First-principles data

formula; space group; method; result
Bi2HoO4Br; P4/mmm, tetragonal; r2SCAN; "mean net atomic charge of Ho from Bader analysis 2.25 e; mean net atomic charge of Bi from Bader analysis 1.87 e; mean net atomic charge of O from Bader analysis -1.32 e; mean net atomic charge of Br from Bader analysis -0.72 e"
K3Nb8O21; P63/mcm; r2SCAN; computed E_gap 0.00 eV
Bi3Pd12Mn; P4/mmm, tetragonal; r2SCAN; g(EF) 0.25 per eV per atom
Cd2Mg6Ba; P4/mmm, tetragonal; r2SCAN; "unscreened Drude plasma energy 5.38 eV; minimum Drude plasma frequency over polarization directions 4.36 eV; lowest volume plasmon energy Ep 8.97 eV; plasmonic figure of merit −ε′/ε″ at 633 nm 1.1; αs (opaque sample) 23 %; luminous transmittance T_lum for a 10 nm thin film 24 %"